Calculated properties

- Zr2Se(0001) surface (P6_3/mmc, #194): DFT (r2SCAN) surface formation energy 1.28 J m⁻²
- NaC10NF14 (P-1), (001) surface: DFT (r2SCAN) surface formation energy 0.02 J m⁻²
- Mg2PtO4(110) surface (Imma, #74): r²SCAN+rVV10 surface formation energy 1.87 J m⁻²
- PdS2Cl6(011) surface (P-1, #2): r²SCAN+rVV10 surface formation energy 0.16 J m⁻²
- Ta5Ga2C3(01-15) surface (R-3m, #166): DFT (r2SCAN) surface formation energy 2.32 J m⁻²
- CaCu2Si2 (I4/mmm), (112) surface: DFT-PBEsol surface formation energy 1.31 J m⁻²
- Li2(OH)I(101) surface (Pnma, #62): r²SCAN+rVV10 surface formation energy 0.26 J m⁻²
- Li3Sc5O8(001) surface (P-4m2, #115): DFT (r2SCAN) surface formation energy 1.11 J m⁻²